Calculated properties

With GGA-PBEsol, we obtain for Fe3MnHf4 in P4/mmm a lowest q = 0 optical phonon frequency ν_opt (minus sign if imaginary) of 56.13 1/cm. With PBE0, we obtain for NaLiZnTe2 in P3m1 a calculated Eg of 2.39 eV. With PET-OMat-S (machine-learned potential), we obtain for Ga5AuTe8 in P-42m a formation energy from the elements of -0.30 eV atom⁻¹. Calculations on a (110) thin film of TiNaCs2Cl6 (~11 Å thick, outermost Cl replaced by I) with r²SCAN yield an ionization potential (IP) of 4.85 eV.